First-principles data

GGA-PBEsol predicts that Cr2Ir2Co2GaSi (#115) has a cell volume per atom of 12.4 Å³ per atom.